DFT results

Ni2P2As3F3 (space group Cm), sheet, 1 layer
functional: rev-vdW-DF2
remark: doubtful
WF: 4.84 eV

ZrTiO4 (space group I41/a), (001) surface, 5.2 Å film
functional: DFT (PBEsol)
surface energy: 1.01 J/m2

ordered Ga0.75In0.25N(010) surface (space group Cm), t_film = 6.6 Å
functional: r2SCAN meta-GGA
IP: 5.83 eV

Ba2PtAuAs2 (space group P-6m2), (11-20) surface, 6.7 Å film
functional: DFT (PBE)
mean NN distance: 2.760 Å
slab thickness between the outermost nuclei: 4.878 Å
minimum atomic pair distance r_min: 2.444 Å

FeRu3(0001) surface (space group P6_3/mmc), t_film = 10.4 Å
functional: DFT-LDA
remark: doubtful
WF: 5.34 eV

ordered Sn0.25Ge0.75 (space group P6_3mc), neutral antisite Ge on the Sn sublattice, 32-atom supercell, Sn-rich conditions
functional: revTPSS
remark: doubtful: it includes the strain energy of another functional's geometry
energy of formation: -0.19 eV

ordered Ge0.5Si2.5N4 (space group Pm), neutral N self-interstitial, simulation box of 28 atoms
functional: HSE06@PBE
remark: doubtful
computed width of the largest electronic gap close to E_F: 2.719 eV

CuAuTe (space group Cmcm)
functional: DFT (PBEsol)
near-Fermi-level density of states (DOS, window half-width ≈ 0.2 eV): 0.228 states/eV per atom

Ge5SiAsP5 (space group Cm), nanosheet, 2 monolayers
functional: PBE+D3(BJ)
computed minimum direct band gap: 1.024 eV

ordered RuGe0.5Si0.5, (100) slab, thickness ≈ 10 Å, Sn substituted for the outermost Ge
functional: r2SCAN meta-GGA
near-Fermi-level density of states (DOS, window half-width ≈ 0.2 eV): 0.696 states/eV per atom

InAuNiSn(11-20) surface (space group P3m1), t_film = 4.2 Å
functional: DFT (PBE)
surface energy: 0.79 J/m2

CuPt-ordered Ga0.5Al0.5As(11-20) surface (space group R3m), t_film = 10.1 Å
functional: HSE06@PBE
computed bandgap: 1.43 eV

ordered GaP0.4As0.6 (space group Imm2)
functional: DFT (PBEsol)
polycrystalline longitudinal elastic wave velocity v_l: 5.316 km s⁻¹
v_t (polycrystal): 3.107 km s⁻¹
elastic Debye temperature θ_D: 368.4 K

carbon (C), nanosheet, biaxially strained in-plane by +1.5%
functional: DFT (PBEsol)
a-axis lattice constant: 2.498 Å
geometric thickness (center to center of the outermost atoms): 0.000 Å

NaAg3Li4Se4 (space group P-43m)
functional: PET-OMat-S (machine-learned potential)
volume: 21.0 Å3/atom

WSeTe (space group P-3m1), nanosheet, 3 monolayers
functional: rev-vdW-DF2
remark: doubtful
electron affinity χ: 4.00 eV

Ge5C (space group P3m1), neutral interstitial He atom, 24-atom supercell, C-rich conditions
functional: DFT-LDA
remark: doubtful: it includes the strain energy of another functional's geometry
energy of formation: 0.60 eV

ordered Hf0.5Zr0.5SnS4 (space group C222)
functional: vdW-DF-cx
remark: doubtful: it includes the strain energy of another functional's geometry
formation energy: -0.92 eV atom⁻¹

ordered Ti3Ta0.5Nb0.5Si4 (space group Cmmm)
functional: PET-OMAD-S (machine-learned potential)
formation energy: -0.55 eV atom⁻¹

hawleyite (cadmium sulphide)
functional: LAK
computed bandgap: 1.74 eV
experiment: band gap = 2.4 eV (sphalerite)

CuNiTe2, (10-10) slab, thickness ≈ 7 Å, Se substituted for the outermost Te
functional: DFT (PBEsol)
near-Fermi-level density of states (DOS, window half-width ≈ 0.2 eV): 0.797 states/eV per atom

ordered Hf0.25Zr0.25Ti0.5O2 (space group Imm2)
functional: DFT (PBE)
remark: doubtful: it includes the strain energy of another functional's geometry
formation energy: -3.18 eV atom⁻¹

TiZnGa2 (space group P4/mmm), Zn-site Ag, 1 of 8 replaced
functional: DFT (PBE)
ΔE_sub: 0.18 eV

Al6SbAs5(10-10) surface (space group P31m), t_film = 18.3 Å
functional: DFT (PBEsol)
IP: 5.15 eV